Simulation summary

DFT-PBEsol gives MgHf₃N₄ [Pm3̄m, No. 221] a resistivity ρ at 300 K of 13.3 μΩ-cm.
r2SCAN+D3(BJ)-ATM gives SrAs₂O₆ [C2/m, No. 12] (with the lattice vectors of SrV₂O₆) a calculated minimum direct band gap of 2.961 eV.
TASK gives Mg6ZnO7 [R-3m] a calculated band gap Eg of 5.43 eV.
GFN1-xTB (tight binding) predicts that ordered Sn₀.₆₂₅Si₀.₃₇₅ [P4̄3m, No. 215] (remark: without LO-TO splitting) has a maximum zone-center phonon frequency (no LO-TO splitting) of 353 1/cm.
r2SCAN+D3(BJ)-ATM predicts that ordered CaSe₀.₈Te₀.₂ [I4/m, No. 87] (remark: without LO-TO splitting) has a maximum zone-center phonon frequency (no LO-TO splitting) of 241 1/cm.
LDA (VWN) gives Mo₂Pb₃Sb [Fmm2, No. 42] (with the lattice vectors of Mo₂Sn₃Sb) a density of states N(E) averaged over approximately EF ± 0.2 eV of 0.576 states/eV per atom.
rigid-ion Morse (force field) gives ordered Mg₀.₇₅Zn₀.₂₅O [P4̄3m, No. 215] (P = 8 GPa) an atomic volume of 11.4 Å³/atom.
SG4 predicts that MnGaSi [I4/mmm] (-1% biaxial strain in the (001) plane) has a density of states N(E) averaged over approximately EF ± 0.2 eV of 0.694 states/eV per atom, an E_strained − E_unstrained of 2.633 meV/atom and an average in-plane stress (σxx + σyy)/2 (tensile > 0) of -3.149 GPa.
DFT-r2SCAN predicts that C₃Si₅ [R3m, No. 160] has a lowest optical-branch frequency at the BZ center (negative for an imaginary mode) of 121.3 1/cm.
DFT-PBEsol predicts that Al₄NP₂As [P4̄m2, No. 115] has a Debye temperature from elastic constants of 513.4 K.
DFT-PBEsol predicts that Hf₃Ti₂In [Cmmm, No. 65] has a density of states N(E) averaged over approximately EF ± 0.2 eV of 1.227 states/eV per atom.
DFT-r2SCAN predicts that NiSnTe₂ [R3̄m, No. 166] has a phonon resistivity ρph perpendicular to c at T = 300 K of 18.36 μΩ-cm, a phonon-induced electrical resistivity in the c direction at 300 K of 14.86 μΩ-cm, an EPC constant λ of 0.581 and an electronic mean free path ℓ at 300 K of 5.878 nm.
OFR2 predicts that Ba₂SrNa [Cmmm, No. 65] (with the lattice vectors of Ba₂SrCa) has a calculated band gap Eg of 0.00 eV.
PET-OMat-S (machine-learned potential) gives Sr₄Ag [Pm3̄m, No. 221] an aggregate compressional wave velocity VP of 3.034 km/s, a speed of sound (shear waves, polycrystal) of 1.720 km/s and a Debye temperature from elastic constants of 155.1 K.
DFT-r2SCAN gives HgGaAlTe2Se2 [C2] a harmonic mean of the directional hole effective masses of 0.310 m0, a frequency of the highest optical mode at Γ in the computed cell of 341.2 1/cm and a formation energy referenced to the I4̄ phases of HgGaAlTe₄ and HgGaAlSe₄ of 8.822 meV/atom.
DFT-r2SCAN gives AlB₂N₃ [I4̄m2, No. 119] (P = 12 GPa) a length of lattice vector a of 2.678 Å, a c lattice constant of 11.77 Å, a ρ of 3.567 g cm⁻³, a mean nearest-neighbor separation of 1.628 Å, a shortest N–neighbor distance in the first coordination shell of 1.592 Å and a longest N bond length in the first coordination shell of 1.600 Å.